Simulation summary

Calculations on the reaction Zn(tfac)* + F* → Zn vacancy + ZnF(tfac)(g) (tfac = trifluoroacetylacetonate) at a top Zn atom (originally bonded to 5 F) on (110)-oriented ZnF2 surface (surface unit cell of 1.65 nm²) with RPBE//r2SCAN+rVV10 (remark: not checked against measurements) yield an energy required for desorption of the etch product of 1.08 eV.
With LAK on r2SCAN geometries, we obtain for an In atom (neighbours O at 2.02, 2.09, 2.10, 2.11 and 2.48 Å; nearest metal Ga at 3.13 Å; 5.6 Å from the defect) at an O vacancy holding one H (charge 0; as H on metal; the missing O was bonded to 1 In, 2 Ga and 1 Zn; nearest metals Ga at 1.9 Å, Zn at 2.1 Å, Ga at 2.5 Å, In at 2.7 Å and Ga at 3.3 Å) in amorphous In-Ga-Zn-O (In:Ga:Zn = 2:3:1) (remark: a learned potential made the glass; it may ionize in a larger cell; this form is never the stable one in HSE06) a s-like net spin within the atom's PAW radius of 0.006 electrons, a p spin population ρp inside the atom's PAW sphere of 0.003 electrons and a nd↑ − nd↓ in the atom's PAW sphere of 0.001 electrons.
With r²SCAN, we obtain for an O atom (bonded to 1 In and 2 Ga; to 2 In and 2 Ga without the defect; 2.62 Å from the defect) at interstitial H (charge +1; as a hydroxyl; nearest metals Ga at 2.5 Å, In at 2.5 Å, Ga at 2.7 Å, In at 2.7 Å and Ga at 3.0 Å) in amorphous In-Ga oxide (In:Ga = 3:1) (remark: such values missed their lab check; a learned potential made the glass; includes a lasting rearrangement of the glass) a ¹⁷O quadrupole coupling constant (C_Q) of 4.18 MHz and an electric field gradient asymmetry parameter of 0.34.
With ωB97M-V//r2SCAN+rVV10, we obtain for GaMe3 adsorbed on bare monoclinic WO3(001) (intact molecule, surface coverage 0.92 nm^-2) (remark: not checked against measurements; at best metastable, as a reacted form is lower in r2SCAN+rVV10) a binding energy to the surface (negative if bound) of -0.80 eV.
Calculations on an In atom (with a share of the trapped electrons; neighbours O at 2.08, 2.11 and 2.28 Å; nearest metal In at 2.82 Å; 3.17 Å from the defect) at interstitial H (charge -1; as a hydroxyl; nearest metals In at 2.6 Å, In at 2.7 Å, In at 3.2 Å, In at 3.2 Å and In at 3.4 Å) in amorphous In-Zn mixed oxide with a molar In-to-Zn ratio of 1:1 with r²SCAN (remark: a learned potential made the glass; it may ionize in a larger cell; metals trap two of the electrons, and in HSE06 such forms are almost never as stable as charge +1) yield a number of s electrons gained within the atom's sphere on introducing the defect of 0.23.
With optB86b-vdW on r2SCAN geometries, we obtain for dissolved Li in ZrB2 in P6/mmm (rich limits set by the pure elements or spontaneous vacancies, ignoring other compounds) (remark: not checked against measurements; may not be converged with the cell's size; this route is in doubt) a Q_int (equilibrium, Zr-rich, from the most stable site) of 3.61 eV and a Q_int (equilibrium, B-rich, from the most stable site) of 6.77 eV.
Calculations on polar orthorhombic (Pca21) HfO2 with La on 6.25% of the cation sites and H on 3.12% of the anion sites (stress-free, one quasi-random Hf30La2O62H2 cell, single domain, axis 1 the long one and 3 along the polarization as counted from fluorite) with HSE (remark: not checked against measurements) yield a piezoelectric stress coefficient e33 of -1.34 C/m2, a piezoelectric stress coefficient e31 of -1.92 C/m2, a piezoelectric stress coefficient e32 of -1.40 C/m2, a piezoelectric stress coefficient e15 of -0.35 C/m2 and a piezoelectric stress coefficient e24 of 0.45 C/m2.
Calculations on an O vacancy with added F near the interface of monoclinic HfO2(001) on amorphous SiO2 (0.5 Å into the monoclinic HfO2 from interface 2) with HSE (remark: one site in one model) yield a net spin magnetic moment in charge state -1 of 0.00 μ_B, a shortest bond distance from the F atom, to a neighbouring Hf, charge state -1 of 2.085 Å and a Q(F) from IAO analysis, charge state -1 of -0.50 e.
With PBEsol on HSE06 geometries, we obtain for germanium-site magnesium in α-quartz GeO2 (charge +1, spin 3/2, about C2 symmetry, nucleus: Ge with 4 O at 1.72 to 1.82 Å, 1.82 Å from the atom with the most spin, mean of 2 alike) (remark: a lower, rearranged state exists; the ground state is unsure; the isotropic part lacks core polarization) an a_iso(⁷³Ge) of 5.14 MHz and an anisotropic ⁷³Ge hyperfine coupling constant b (A∥ = a + 2b) of 0.12 MHz.
Calculations on Ta on Si's site in zinc-blende SiGe in F-43m (an ordered alloy, charge -1, spin 1, about Td symmetry) with PBEsol on HSE06 geometries yield an integrated spin density summed over all Ge sites of 0.50 electrons, an integrated spin density summed over all Si sites of 0.39 electrons and an integrated spin density summed over all Ta sites of 1.11 electrons.
Calculations on an In atom (bonded to 6 O; to 5 O without the defect; 2.98 Å from the defect) at an O vacancy holding two H (charge +2; as one H on metal and a hydroxyl; the missing O was bonded to 3 In and 1 Ga; nearest metals Ga at 1.8 Å, In at 2.2 Å, In at 2.5 Å, In at 2.8 Å and In at 3.6 Å) in amorphous In-Ga-Zn oxide (In:Ga:Zn = 10:1:1) with HSE06 on r2SCAN geometries (remark: such values missed their lab check, which had only other elements; a learned potential made the glass; includes a lasting rearrangement of the glass; the sign means little, as η is near 1) yield a nuclear quadrupole interaction constant C_Q(¹¹⁵In) of -213 MHz.
With HSE, we obtain for an O vacancy with 2 neighboring O replaced by 2 N, near the a-HfO2/a-InGa3Zn2O8 interface (in the amorphous HfO2, 0.2 Å away from interface 1) (remark: one site in one model; this method missed its lab check) a Fermi contact coupling of 14N at the atom carrying the most spin, charge state +5 of 18.6 MHz.
With HSE, we obtain for the tungsten–yttrium complex (W_Hf–Y_Hf) in HfZrO4 in Pc (polar orthorhombic phase, Hf and Zr in alternate (001) planes, charge 0, spin 1/2, about C1 symmetry, nucleus: Zr with 7 O at 2.03 to 2.27 Å, 3.49 Å from the atom with the most spin) (remark: hardly checked against measurements for such a metal; the isotropic part is numerically unsure by about 3 MHz; the isotropic part lacks core polarization) an isotropic hyperfine parameter a for zirconium-91 of -8.00 MHz.
With r2SCAN ΔSCF on r2SCAN+rVV10 geometries, we obtain for a surface Ga atom (bonded to 3 N, and to F of the adsorbate; 0.1 Å below the adsorbate-free surface's top heavy atom; Ga-N 1.83 to 1.93 Å, Ga-adsorbate F 1.98 Å) beside intact adsorbed WF6 on clean GaN(10-10) slab (θ = 1.01 nm⁻²) (remark: its lab check passed, but had no case like this; partly dissociated, with a bond stretched by over 18%; its calibration, in a metal, may not carry over) a Ga 2p3/2 binding energy (referenced to the vacuum level of the adsorbate-free surface, calibrated to one measured line) of 1122.08 eV.
With ωB97M-V/SMD//B3LYP-D4, we obtain for the wet acid-etch step hydrolysing the Ti-O bond of Ti(OH)3-OSi(OH)3, a cluster model of Ti silicate, with H3O⁺ in water (explicit solvation by 3 extra waters, 1 molar etchant, hydrolytic mechanism) (remark: this method missed its lab check; includes the metal's uptake of water; the metal may hold too few waters; forms with a further bridge, which can be much lower, were left out) an electronic energy of the entrance-channel complex relative to the separated-reactant asymptote of -97.6 kJ/mol, a relative electronic energy of the Ti–O cleavage transition state (separated reactants as zero) of -60.0 kJ/mol and a relative electronic energy of the product complex (separated reactants set to zero) of -71.8 kJ/mol.
Calculations on an In atom (neighbours O at 2.10, 2.11, 2.16, 2.25 and 2.31 Å; H at 2.02 Å; nearest metal In at 3.23 Å; 2.02 Å from the defect) at an O vacancy holding one H (charge +1; as H on metal; the missing O was bonded to 4 In; nearest metals In at 2.1 Å, In at 2.2 Å, In at 2.2 Å, In at 2.4 Å and In at 3.8 Å) in amorphous In-Zn mixed oxide with a molar In-to-Zn ratio of 5:1 with r²SCAN (remark: not checked against measurements; a learned potential made the glass; includes a lasting rearrangement of the glass; without the cell's charged background, about 0.2 eV higher per unit of positive charge; with the core hole its sign may differ) yield an In 1s binding energy shift without final-state effects, relative to the In average in the defect-free film of 0.13 eV and a ΔEB(In 1s, initial state) with respect to the same site in the defect-free cell of 0.25 eV.